Calculated properties

an O vacancy near the interface of amorphous HfO2 on amorphous InGa3Zn2O8, 1.4 Å into the amorphous InGa3Zn2O8 from interface 1
functional: HSE06
remark: one site in one model; a metastable level; the glass itself may hold the carrier; includes a wider rearrangement of the stack; this method missed its lab check
defect level (+1/0) above EV of a-InGa3Zn2O8: 2.10 eV

hydroxylated HfO2 (monoclinic) (001), 7.6 bridging OH/nm^2, reaction O-H* + TaCl5 → O-TaCl4* + HCl (first ligand exchange), lateral cell area of 1.06 nm²
functional: r²SCAN+rVV10
d(H–Cl) at the TS (bond formed): 1.48 Å
d(Ta–O) at the TS (bond formed): 2.00 Å
TS bond length of the O–H bond that is cleaved: 1.27 Å
TS bond length of the Ta–Cl bond that is cleaved: 2.92 Å
lower-bound estimate of the transition structure's imaginary frequency: 572 1/cm